Simulation summary

Calculations on substitutional C complexed with substitutional Te (CSi–TeSi) in Si-I (net spin 1 μB at charge +1 and 0 μB at charge 0) with HISS (remark: this method missed its lab check) yield an ε(0/+1) − E_v of 0.81 eV and an E_c − ε(0/+1) of 0.62 eV.

Calculations on the gas-phase reaction Rh(iPr-amd)(chd) + NH3 → Rh(NH2)(chd) + HiPr-amd (chd: 1,3-cyclohexadiene, iPr-amd: N,N'-diisopropylacetamidinato) with transition-state theory on PBE0-D3(BJ) (remark: not checked against measurements; the saddle lies below the separated products; the barrier from the reactants' complex may be much higher) yield a log10(k′/s⁻¹), with k′ the pseudo-first-order rate constant at 100 Pa co-reactant and 200 °C of -2.0, a log10(k′/s⁻¹), with k′ the pseudo-first-order rate constant at 100 Pa co-reactant and 300 °C of 0.0 and a log10(k′/s⁻¹), with k′ the pseudo-first-order rate constant at 100 Pa co-reactant and 400 °C of 1.4.

Calculations on the band of the C-H stretch of CH2 bonded to two C (mixed with the symmetric C-H stretch of CH2 bonded to two C; one mode per cell) at the reacting site after the step O-H* + Ir(EtCp)(cod) → O-Ir(cod)* + EtCpH (cod = 1,5-cyclooctadiene) on (101) surface of α-cristobalite SiO2 with 4.9 Q³ silanols/nm² (1.6 nm² cell) with r²SCAN+rVV10 (remark: not checked against measurements; the product may have lower forms) yield an IR intensity per cell with the field normal to the surface of 0.5 km/mol.

Calculations on gaseous Fe(cod) (name: (1,5-cyclooctadiene)iron) with G0W0@ωB97X-D3(BJ)//ωB97X-D3(BJ) (remark: not checked against measurements; spin-contaminated) yield a vertical ionization energy from occupied level 25 (counted from the HOMO, degenerate levels as one) of 16.0 eV, a vertical ionization energy from occupied level 26 (counted from the HOMO, degenerate levels as one) of 16.8 eV, a vertical ionization energy from occupied level 27 (counted from the HOMO, degenerate levels as one) of 17.7 eV, a vertical ionization energy from occupied level 28 (counted from the HOMO, degenerate levels as one) of 19.1 eV, a vertical ionization energy from occupied level 29 (counted from the HOMO, degenerate levels as one) of 21.0 eV and a vertical ionization energy from occupied level 30 (counted from the HOMO, degenerate levels as one) of 21.6 eV.

With rev-vdW-DF2, we obtain for CH3O on Rh(211) in the presence of preadsorbed acac (1.7 ligands/nm²) (1.78 nm² cell, acac: acetylacetonate) (remark: this method missed its lab check on clean surfaces) a formation energy relative to CH4(g), H2O(g) and H2(g) of 0.40 eV.

With HISS, we obtain for substitutional F on the O site in amorphous In-Zn-O (In:Zn = 1:1) (at an O site originally bonded to Zn at 1.92 Å, Zn at 1.96 Å, Zn at 2.04 Å, In at 2.21 Å) (remark: a learned potential made the glass; not checked against measurements; one site in one model; includes a lasting rearrangement of the glass) a Fermi level, counted upwards from the conduction band minimum, at which the ion takes two electrons and parts into a neutral O vacancy and a distant ion (charge +1) of 0.74 eV.

With harmonic transition-state theory on optB88-vdW//rev-vdW-DF2, we obtain for the elementary step WO2Cl* → WO2* + Cl* on the Si termination of tetragonal WSi2(112) at 12.9 nm⁻² O precoverage (1.24 nm² cell) (remark: the same calculation in rev-vdW-DF2 missed its lab check on clean surfaces' barriers; the surface itself rearranges; the layer rearranges into a higher form than its reference, and a lower one may exist; the saddle has no imaginary mode on a rigid slab; may include a further rebuilding of the surface) a base-10 logarithm of the forward reaction rate constant in s⁻¹ at 200 °C of 9.0, a base-10 logarithm of the forward reaction rate constant in s⁻¹ at 300 °C of 9.6, a base-10 logarithm of the forward reaction rate constant in s⁻¹ at 400 °C of 10.0 and a log10 of the site-normalized backward rate constant in s⁻¹ at unit coverages, 300 °C of 12.4.

With r²SCAN+rVV10, we obtain for the ligand transfer F* + B(OCH3)3 → OCH3* + BF(OCH3)2, which hands OCH3 to a top Zn atom (originally bonded to 4 F and 1 O) on (10-10) surface of fluorinated wurtzite-type ZnO, 11.9 F atoms/nm² (1.34 nm² cell) (remark: the surface is metastable, as it has a lower form) an O-Zn separation at the saddle point (bond formed in the reaction) of 1.93 angstrom, a B-F separation at the saddle point (bond formed in the reaction) of 1.34 angstrom, an interatomic B-O distance in the activated complex (bond cleaved by the reaction) of 2.34 angstrom, a F-Zn interatomic distance at the saddle point, shorter of two bonds the reaction breaks of 2.67 angstrom, a F-Zn interatomic distance at the saddle point, longer of two bonds the reaction breaks of 4.20 angstrom and a lower-bound estimate of the imaginary harmonic frequency at the transition state of 58 1/cm.